Calculated properties

1. elementary step Ni(CO)4* → Ni(CO)3* + CO* over the Si termination of NiSi2(111) in the presence of preadsorbed hydrogen (5.2 atoms/nm²), periodic surface cell of 1.15 square nanometres: harmonic transition-state theory on rev-vdW-DF2 (remark: this method missed its lab check on clean surfaces' barriers; an adsorbed state may be short-lived; may be too fast, as any rise to the separated fragments isn't counted) log10(k_1/s⁻¹), forward step, T = 200 °C 8.0, log10(k_1/s⁻¹), forward step, T = 300 °C 8.7, log10(k_1/s⁻¹), forward step, T = 400 °C 9.1
2. reaction Ru(CH2CHCH2)2(cod)* → Ru(CH2CHCH2)(cod)* + CH2CHCH2* on Ru(0001) precovered with 1.9 CH2CHCH2 per nm², 1.59 nm² cell, cod: 1,5-cyclooctadiene: harmonic transition-state theory on RPBE//rev-vdW-DF2 (remark: the path may rise further; a lower path may have been missed; only an estimate, as no saddle converged; may be too fast, as any rise to the separated fragments isn't counted; the reactant is unbound in this method, so this means little) log10(k_1/s⁻¹), forward step, T = 200 °C 5.6, log10(k_1/s⁻¹), forward step, T = 300 °C 6.9, log10(k_1/s⁻¹), forward step, T = 400 °C 7.9
3. the reaction SiHCl3* → SiHCl2* + Cl* on Si-terminated CoSi2(111) precovered with 3.4 (EtCp) per nm², 1.49 nm² cell: harmonic transition-state theory on optB88-vdW//rev-vdW-DF2 (remark: the same calculation in rev-vdW-DF2 missed its lab check on clean surfaces' barriers; the layer has a lower arrangement that the search missed; the barrier may be too high, as the path starts above the reactants' lowest state; the barrier may be too low, as DFT didn't follow the whole path) log10(k_1/s⁻¹), forward step, T = 200 °C -4.3, log10(k_1/s⁻¹), forward step, T = 300 °C -1.3, log10(k_1/s⁻¹), forward step, T = 400 °C 0.8, log10 γ (reaction probability per gas-phase collision with the surface, no blocking by the layer, 300 °C) -12.6
4. reaction TaH2(NH3)Cp2* → TaH2(NH2)Cp2* + H* on N-terminated ε-TaN(10-11): harmonic transition-state theory on r²SCAN+rVV10//rev-vdW-DF2 (remark: the same calculation in rev-vdW-DF2 missed its lab check on barriers; an adsorbate's ring lies on the surface, and has nearly left its metal; the saddle is mainly another motion than the bond's breaking) log10(k_1/s⁻¹), forward step, T = 200 °C -1.1, log10(k_1/s⁻¹), forward step, T = 300 °C 1.5, log10(k_1/s⁻¹), forward step, T = 400 °C 3.5
5. SiH3Br* dissociation to SiH3* and Br* on C54-phase TiSi2(131) with mixed Si/Ti termination (indexed with a < b < c): harmonic transition-state theory on RPBE//rev-vdW-DF2 (remark: the saddle has no imaginary mode on a rigid slab; it probably has a faster way to split; the saddle is mainly another motion than the bond's breaking) log10(k_1/s⁻¹), forward step, T = 200 °C 7.6, log10(k_1/s⁻¹), forward step, T = 300 °C 8.5, log10(k_1/s⁻¹), forward step, T = 400 °C 9.1, log10 of the backward rate constant in site⁻¹ s⁻¹ at 300 °C and unit coverages -1.8, log10 of the reaction probability per gas-surface collision at 300 °C -1.5
6. the reaction RhCl(CO)2* + H* → Rh(CO)2* + HCl* on Rh(211) precovered with 11.2 H per nm², 1.07 nm² cell: harmonic transition-state theory on RPBE//rev-vdW-DF2 (remark: the barrier may be too low, as DFT didn't follow the whole path; DFT didn't follow the whole path; may be too fast, as any rise to the separated fragments isn't counted) log10 of the forward rate coefficient in s⁻¹ per surface site at 200 °C, for unit coverages of the reactants 5.0, log10 of the forward rate coefficient in s⁻¹ per surface site at 300 °C, for unit coverages of the reactants 6.7, log10 of the forward rate coefficient in s⁻¹ per surface site at 400 °C, for unit coverages of the reactants 8.0
7. the reaction Al(CH3)ClI* → Al(CH3)I* + Cl* on Al/Cu-terminated η2-CuAl(001) (axes b < c < a): harmonic transition-state theory on optB88-vdW//rev-vdW-DF2 (remark: the same calculation in rev-vdW-DF2 missed its lab check on barriers) log10(k_1/s⁻¹), forward step, T = 200 °C 9.4, log10(k_1/s⁻¹), forward step, T = 300 °C 10.0, log10(k_1/s⁻¹), forward step, T = 400 °C 10.5, log10 of the backward rate constant in site⁻¹ s⁻¹ at 300 °C and unit coverages 10.6, log10 of the reaction probability per gas-surface collision at 300 °C 0.0
8. reaction Ir(MeCp)(chd)* → Ir(chd)* + (MeCp)* on Ir(211) precovered with 5.5 H per nm², 1.82 nm² cell, chd: 1,3-cyclohexadiene: harmonic transition-state theory on optB88-vdW//rev-vdW-DF2 (remark: the same calculation in rev-vdW-DF2 missed its lab check on clean surfaces' barriers; an adsorbate's ring lies on the surface, and has nearly left its metal; may be too fast, as any rise to the separated fragments isn't counted) log10(k_1/s⁻¹), forward step, T = 200 °C 11.5, log10(k_1/s⁻¹), forward step, T = 300 °C 11.8, log10(k_1/s⁻¹), forward step, T = 400 °C 12.1
9. elementary step CH3OH* + F* ⟶ CH3O* + HF* on F-precovered Mo(321) at 10.8 F per nm², periodic surface cell of 1.11 square nanometres: harmonic transition-state theory on optB88-vdW//rev-vdW-DF2 (remark: the same calculation in rev-vdW-DF2 missed its lab check on clean surfaces' barriers) log10 of the forward rate coefficient in s⁻¹ per surface site at 200 °C, for unit coverages of the reactants 10.6, log10 of the forward rate coefficient in s⁻¹ per surface site at 300 °C, for unit coverages of the reactants 11.0, log10 of the forward rate coefficient in s⁻¹ per surface site at 400 °C, for unit coverages of the reactants 11.4, log10 of the backward rate constant in site⁻¹ s⁻¹ at 300 °C and unit coverages 8.5
10. elementary step C2H4* → CH2CH* + H* at the Si/Ti-terminated (0001) surface of Ti5Si3: harmonic transition-state theory on optB88-vdW//rev-vdW-DF2 (remark: the same calculation in rev-vdW-DF2 missed its lab check on barriers; the program warned about an electronic state) log10(k_1/s⁻¹), forward step, T = 200 °C 5.5, log10(k_1/s⁻¹), forward step, T = 300 °C 6.8, log10(k_1/s⁻¹), forward step, T = 400 °C 7.7, log10 of the backward rate constant in site⁻¹ s⁻¹ at 300 °C and unit coverages -2.9, log10 of the reaction probability per gas-surface collision at 300 °C 0.0
11. reaction Al(Me-amd)(CH3)2* → Al(Me-amd)(CH3)* + CH3* on Al-terminated NiAl(100), Me-amd: N,N'-dimethylacetamidinate: harmonic transition-state theory on r²SCAN+rVV10//rev-vdW-DF2 (remark: the same calculation in rev-vdW-DF2 missed its lab check on barriers; close to its periodic image, so may depend on the cell's size) log10(k_1/s⁻¹), forward step, T = 200 °C 7.6, log10(k_1/s⁻¹), forward step, T = 300 °C 8.6, log10(k_1/s⁻¹), forward step, T = 400 °C 9.3, log10 of the backward rate constant in site⁻¹ s⁻¹ at 300 °C and unit coverages 3.3, log10 of the reaction probability per gas-surface collision at 300 °C 0.0
12. reaction Ti(CH3NCH2)(N(CH3)2)2(Cp)* → Ti(N(CH3)2)2(Cp)* + CH3NCH2* on Si-terminated TiSi(210) (axes b < c < a): harmonic transition-state theory on r²SCAN+rVV10//rev-vdW-DF2 (remark: the same calculation in rev-vdW-DF2 missed its lab check on barriers; the barrier may be too low, as DFT didn't follow the whole path) log10(k_1/s⁻¹), forward step, T = 200 °C 11.0, log10(k_1/s⁻¹), forward step, T = 300 °C 11.3, log10(k_1/s⁻¹), forward step, T = 400 °C 11.5, log10 of the backward rate constant in site⁻¹ s⁻¹ at 300 °C and unit coverages -0.4